Calculated properties

G₀W₀@r2SCAN (with r2SCAN's spin-orbit coupling added) predicts that orthorhombic Be2ZnS3 (space group Imm2) has a minimum vertical band gap from one-shot GW with spin-orbit coupling of 4.74 eV and a calculated minimum direct gap minus fundamental gap from G0W0 with spin-orbit coupling of 0.13 eV.
r²SCAN predicts that monoclinic Ga2Cd3Si2As2P2S4 (space group Pc) has a crystallographic density D_x of 4.22 g cm⁻³, a formation energy with respect to competing phases of 20 meV atom⁻¹ and an E_coh of 3.39 eV per atom.
r²SCAN gives orthorhombic SnScSbO6 (space group Cmmm) (temperature: 300) a c-axis phonon thermal conductivity κ_ph at T = 300 K (Boltzmann transport equation, r²SCAN meta-GGA) of 42.57 W/mK.
r²SCAN gives Au2S (space group Pn-3m) an E_f of -0.11 eV per atom.
r2SCAN+rVV10 predicts that trigonal Al2KGeAs (space group P3m1) has a G of 32 GPa and a Young's modulus of 78 GPa.
r2SCAN+rVV10 predicts that triclinic Cs4Te2Se3S (space group P1) has an E_f of -1.04 eV per atom.
r2SCAN+rVV10 gives hexagonal AlIn5S9 (space group P63cm) a mean atomic volume of 21.9 Å³/atom.
HSE06 gives orthorhombic ZrBi2O4F2 (space group Aea2) a mean atomic volume of 15.7 Å³/atom.
r²SCAN predicts that cubic CuScGe (space group F-43m) has a magnetic moment of 0.00 μ_B/atom.
r²SCAN predicts that monoclinic TaTi2HfN4 (space group C2/m) has an E_f of -1.73 eV per atom.
the Boltzmann equation for a metal (on r2SCAN's electron-phonon coupling, with PBEsol's spin-orbit correction) predicts that hexagonal TiHf2B6 (space group P6/mmm) (spin-orbit: if heavy) has a phonon-limited electrical resistivity at 300 K of 6.74 μΩ cm, a phonon-limited resistivity at 300 K along the most conductive direction (r2SCAN, with any spin-orbit correction) of 6.05 μΩ cm, a ρ_max/ρ_min over directions (r2SCAN, SOC-corrected where applicable) of 1.44, an electron mean free path λ at 300 K (r2SCAN, with any SOC correction) of 38.2 nm, a r2SCAN Drude scattering time τ of electrons at 300 K, including any SOC correction of 43.3 fs and a 300 K resistivity of 8-nm-wide square nanowires from r2SCAN, corrected for spin-orbit interaction where applicable of 28.4 μΩ cm.
r²SCAN predicts that monoclinic Mg3SrBaF10 (space group P21/c) has a crystallographic density D_x of 4.25 g cm⁻³ and an E_coh of 5.16 eV per atom.
r²SCAN predicts that the (110) face of tetragonal SnGaInBeAs4 (space group I-4) has an E_surf of 0.73 J m⁻².
G₀W₀@r2SCAN gives YTe (space group Cmcm) (start: r²SCAN) a G0W0 quasiparticle lifetime of electrons 2 eV above the Fermi level of 4.3 fs, a G0W0 electron inelastic scattering length at 2 eV of 1.5 nm, a G0W0 hole lifetime at 2 eV of 14.7 fs, an inelastic scattering length of holes at 2 eV in the G0W0 approximation of 6.3 nm and a G0W0 electron inelastic scattering length at 5 eV of 0.6 nm.
HSE06 predicts that ZnInGaO4 (space group Imma) has a mean atomic volume of 11.5 Å³/atom.
HSE06 gives trigonal Zn2BaAs2 (space group P-3m1) a calculated E_g^dir of 1.04 eV.
r²SCAN predicts that orthorhombic TaCaS3 (space group Pnma) has a magnetic moment of 0.00 μ_B/atom.
r²SCAN predicts that rhombohedral RhRu3 (space group R-3m) has an E_f of 0.08 eV per atom.
r2SCAN+rVV10 gives monoclinic CdSb2 (space group P21/c) a mean atomic volume of 35.3 Å³/atom.
r2SCAN+U predicts that monoclinic NiMgP2O7 (space group Cc) has a bulk modulus of 117 GPa.
r²SCAN predicts that Sc7B8O3 (space group P-6m2) has an E_f of -1.69 eV per atom.
r²SCAN predicts that the (01-12) face of rhombohedral ZnMoAs2 (space group R3m) has an E_surf of 0.79 J m⁻².
r²SCAN predicts that the (10-14) face of rhombohedral Sc2NS (space group R-3m) has a vacuum work function of 2.59 eV.
r²SCAN gives rhombohedral Mn2Pb7Si6O21 (space group R-3) (temperature: 300) a fractional four-phonon contribution to the inverse lifetime of heat-carrying phonons at 300 K from Boltzmann transport theory at the r2SCAN level of 17.4 % and a phonon mean free path at 50% cumulative lattice thermal conductivity at 300 K (BTE, r2SCAN) of 18.7 nm.